DFT results

| Compound | Symmetry | System | Functional | Remark | Result |
|---|---|---|---|---|---|
| hafnium germanate | Cmmm, No. 65 | ε_biax = -3.6% in the (100) plane | HSE06 hybrid DFT | - | unit-cell parameter a 6.593 angstrom; unit cell dimension b 6.377 angstrom; lattice constant c 2.930 angstrom; theoretical density 8.495 g/cm³; average nearest-neighbor distance 1.907 angstrom; shortest O nearest-neighbour distance 1.876 angstrom |
| ordered Cd0.75Hg0.25S0.5Te0.5 | Pm, No. 6 | - | HSE06 hybrid DFT | - | theoretical band gap 0.6 eV |
| ordered Zr0.6Hf0.4S1.4Se0.6 | P3m1, No. 156 | - | rev-vdW-DF2 | - | average volume per atom 23 Å³ per atom |
| Ti3V3MoCo | Fmm2, No. 42 | - | DFT (PBEsol) | - | average volume per atom 14 Å³ per atom |
| CuIrNiAl | Pmmm, No. 47 | - | PET-OMat-S (machine-learned potential) | without LO-TO splitting | highest optical phonon frequency at Γ 357 cm⁻¹ |
| V3MnGa2C2 | P-3m1, No. 164 | 17% unlike-species pairs, P-3m1 ordering | r2SCAN meta-GGA | - | DOS within ~0.4 eV of E_F 0.451 states/eV per atom; spin polarisation near the Fermi level -19.36 %; maximum spin magnetic moment on a single atom 2.874 μB; total energy with respect to the P3m1-ordered phase -0.550 meV/atom |
| AgCu | P2_1/m, No. 11 | - | EAM (force field) | - | wavenumber of the lowest-lying optical phonon at the Brillouin zone centre (negative if imaginary) 54.52 cm⁻¹ |
| TbTe | Fm-3m | +2% biaxial strain in the (110) plane, other dimensions held | DFT (PBEsol) | doubtful: the cells may be in different spin or electronic states, so their differences needn't come from the stated change | magnetic moment per atom 2.8 μB per atom |
| C20H12N4NiS8 | P-1, No. 2 | - | MS-PBEl | - | magnetic moment per atom 0.0 μB per atom |
| C7H7IO4 | P-1, No. 2 | - | DD-PBE0 | - | theoretical smallest direct gap 4.975 eV |
| NpAsSe | P4/nmm, No. 129 | - | HSE06 hybrid DFT | - | theoretical band gap 0.0 eV |
| PbLa2Se3 | P-3m1, No. 164 | - | SevenNet-0 (machine-learned potential) | - | ΔH_f -1.5 eV atom⁻¹ |